With r2SCAN, we obtain for polar orthorhombic (Pca21) ZrO2 with Lu on 3.12% of the cation sites and Nb on 3.12% of the cation sites (stress-free, one quasi-random Zr30LuNbO64 cell, lowest unconstrained path found for polarization reversal in 32 formula units) (remark: not checked against measurements) a polarization reversal barrier of 34.3 meV per formula unit.

With PBEsol, we obtain for polar orthorhombic (Pca21) HfO2 with Al on 12.5% of the cation sites and Ta on 12.5% of the cation sites (stress-free, one quasi-random Hf24Al4Ta4O64 cell, uniform polarization reversal with the polar and spacer layers swapping roles) (remark: not checked against measurements) a polarization reversal barrier of 19.7 meV per formula unit, a reaction energy of polarization switching, E_final − E_initial, without dopant rearrangement of 7.8 meV per formula unit and a P_s along c (ΔP/2) of 38.2 μC/cm².

With r2SCAN+rVV10, we obtain for germanium-doped Hf0.5Zr0.5O2 in the polar Pca2_1 phase, Ge on 6.25% of cation sites ((111) film at +1% biaxial strain, one quasi-random Hf15Zr15Ge2O64 cell, uniform polarization reversal through the tetragonal structure) (remark: not checked against measurements; the tetragonal structure is distorted) a polarization reversal barrier of 32.1 meV per formula unit, a reaction energy of polarization switching, E_final − E_initial, without dopant rearrangement of 13.7 meV per formula unit, a P_s along c (ΔP/2) of 41.8 μC/cm² and an out-of-plane P_s of 24.1 μC/cm².

Calculations on polar orthorhombic Hf0.5Zr0.5O2 (Pca2₁) with N on 3.12% of anion sites, charge-compensated by vacancies on 1.56% of O sites (stress-free, one quasi-random Hf16Zr16O61N2 cell, lowest unconstrained path found for polarization reversal in 32 formula units) with r2SCAN+rVV10 (remark: not checked against measurements) yield a polarization reversal barrier of 45.5 meV per formula unit.